{"compound": "Sr₂In₂O₅", "space_group": "C2/m", "method": "PBEsol", "Debye temperature (elastic) [K]": 386.1}
{"compound": "CsK2InCl6", "space_group": "R-3", "method": "PET-OMAD-S (machine-learned potential)", "Debye temperature (elastic) [K]": 148.8}
{"compound": "MgTiCu4", "space_group": "Cmmm", "method": "PBEsol", "Debye temperature (elastic) [K]": 358.3}
{"compound": "LiLaAg₂", "space_group": "R-3m", "method": "PBEsol", "Debye temperature (elastic) [K]": 209.8}
{"compound": "Sr₂InBiO₆", "space_group": "C2/m", "method": "PBEsol", "Debye temperature (elastic) [K]": 376.0}
{"compound": "SrGaInS₄", "space_group": "P4/nbm", "method": "HSE06", "Debye temperature (elastic) [K]": 255.9}
{"compound": "MgZr₂Al", "space_group": "I4/mmm", "method": "PBEsol", "Debye temperature (elastic) [K]": 345.4}
{"compound": "Mg₃ScGaO₆", "space_group": "R3m", "method": "PBEsol", "Debye temperature (elastic) [K]": 585.6}